Computed values

With DFT-PBE, we obtain for the neutral Vac_Co defect (next to 11 Al and 1 Co) in monoclinic Al8Co3 [C2/m] (33-atom cell) a density of states within about 0.4 eV of the Fermi energy of 0.445 states/eV per atom.